Calculated properties

Formula & Functional & Remark & Minimum energy thermochemically required for the reaction at 0 K [eV] \\
\hline
electron-induced cleavage of a free SiCl2(OH)2 molecule into neutral SiCl2(OH), the OH⁺ fragment ion and 2 outgoing electrons & ωB97M-V//ωB97X-D3(BJ) & not checked against measurements & 18.66 \\